{"compound": "Cs3K2NaI6", "space_group": "C2/m", "method": "r2SCAN+rVV10", "theoretical least direct gap with spin-orbit coupling [eV]": 4.00}
{"compound": "CrAl3", "space_group": "I4/mmm", "method": "r²SCAN", "interband ε2 (0.5 eV)": 24, "interband ε2 (0.75 eV)": 29, "interband ε2 (1 eV)": 32, "interband ε2 (1.25 eV)": 33, "interband ε2 (1.5 eV)": 26, "interband ε2 (2 eV)": 28}
{"compound": "K2ZrTiO5", "space_group": "Cmc21", "method": "r²SCAN", "formation energy [eV per atom]": -2.96}
{"compound": "Pr2(CN2)3", "space_group": "C2/m", "method": "r²SCAN", "distance to the next valence band [eV]": 0.35}
{"compound": "ThMn12-type LaFe12", "method": "r²SCAN", "field gradient Vzz (La) [×10²¹ V/m²]": 13.1, "field gradient's asymmetry (La)": 0.00, "quadrupole coupling size (La) [MHz]": 65.5, "highest NQR line (La) [MHz]": 14.0}
{"compound": "Ba2NbWO6", "space_group": "Fm-3m", "method": "r2SCAN+U", "mean Bader basin volume (Ba) [Å³]": 21.4, "mean Bader basin volume (Nb) [Å³]": 9.0, "mean Bader basin volume (W) [Å³]": 12.2, "mean Bader basin volume (O) [Å³]": 12.5}
{"compound": "C20H16N14Ni", "space_group": "P-1", "method": "r2SCAN+rVV10", "electron mass (at 23° from [110]) [m_e]": 6.1, "electron mass (at 15° from [1−11]) [m_e]": 20, "electron mass (at 6° from [1−1−1]) [m_e]": 21}
{"compound": "Cs3NaMn2Cl9", "space_group": "P-3m1", "method": "r2SCAN+U+rVV10", "states at the Fermi level per eV per atom of its element (Mn 3d)": 0.38, "states at the Fermi level per eV per atom of its element (Cl 3p)": 0.17}
{"compound": "Cu3Co3Se8", "space_group": "R-3m", "method": "r²SCAN", "mean interband ε2 from 800 to 2500 nm": 21}
{"compound": "Au2InGa2", "space_group": "P63/mmc", "method": "r²SCAN", "formation energy [eV per atom]": -0.27}
{"compound": "CaGeSi", "space_group": "R-3m", "method": "r²SCAN", "resistivity times mean free path along worst axis [×10⁻¹⁶ Ω m²]": 90.5}
{"compound": "Rh3PtZn4", "space_group": "P4/mmm", "method": "r²SCAN", "theoretical band gap with spin-orbit coupling [eV]": 0.00}
{"compound": "LaBe13", "space_group": "Fm-3c", "method": "r²SCAN", "shear modulus [GPa]": 119, "Young's modulus [GPa]": 260, "Poisson ratio": 0.10, "density [g/cm³]": 3.02, "hydrostatic bulk modulus [GPa]": 108, "universal anisotropy index": 0.00, "experimental value": "density = 2.98 g/cm³ (X-ray density)"}
{"compound": "La2AgIn3", "space_group": "Cm", "method": "r²SCAN", "elastic constant (C11) [GPa]": 97.3, "elastic constant (C12) [GPa]": 41.2, "elastic constant (C13) [GPa]": 28.4, "elastic constant (C22) [GPa]": 106, "elastic constant (C23) [GPa]": 42.2, "elastic constant (C33) [GPa]": 105}
{"compound": "Tl3Mg2UTe6", "space_group": "C2/m", "method": "r2SCAN+rVV10", "formation energy [eV per atom]": -0.72}
{"compound": "Cs3ScSb2", "space_group": "Ibam", "method": "r2SCAN+rVV10", "hole mass (along c) [m_e]": 0.43, "hole mass (along a) [m_e]": 0.51, "hole mass (along b) [m_e]": 9.4}